Calculated properties

Task: estimate the HSE06 result for Ba3AsP2 (P-62m, hexagonal).
Answer: calculated Eg 1.27 eV

Task: estimate the HSE06 result for Cu3VSe2S2 (Cmm2, orthorhombic).
Answer: calculated Eg 1.79 eV

Q: What does HSE06 give for Cd2SnO4 (Pbam)?
A: The calculated Eg is 2.05 eV.

Q: What does r²SCAN give for Al2Zr5N3 (R-3m)?
A: The calculated Eg is 0.00 eV.

Task: estimate the DD-r2SCANH with spin-orbit coupling result for Pd2SeI2 (I41/amd, tetragonal).
Answer: calculated Eg 1.53 eV

Q: What does HSE06 give for AgZn2InSe4 (I-42m)?
A: The calculated Eg is 1.53 eV.

Task: estimate the HSE06 result for K2ZrGe2O7 (C2/c, monoclinic).
Answer: calculated Eg 5.90 eV

Q: What does G0W0 with spin-orbit coupling give for Zn3Te2S (Cc, monoclinic)?
A: The calculated Eg is 2.43 eV.